Calculated properties

| crystal | space group | theory | remark | ε(0) |
|---|---|---|---|---|
| ordered Cs0.5Rb0.5CaH3 | Fm-3m | DFT-PBEsol | - | 10.9 |
| ordered NaGa0.5Al0.5O2 | I-4 | DFT-PBEsol | - | 7.0 |
| InAgMgS3 | Cm | DFT-PBEsol | doubtful | 9.3 |
| Fr2TeS2 | Cmc21 | DFT-PBEsol | doubtful | 10.4 |